Within BLYP, Bi2SnSr (I4/mmm, tetragonal) (remark: doubtful: it relaxed to a cell whose proportions differ from the given one's by over 8%; without LO-TO splitting) is found to have a top optical phonon of 105 cm-1.